formula & space group & functional & remark & formation enthalpy [eV/atom] \\
\hline
C15 Laves phase V$_2$Ta & - & PET-MAD-S 1.6 (machine-learned potential) & - & -0.12 \\
AuCoCaGe$_2$ & I$\bar{4}$m2 & hybrid DFT (HSE06) & doubtful & -0.45 \\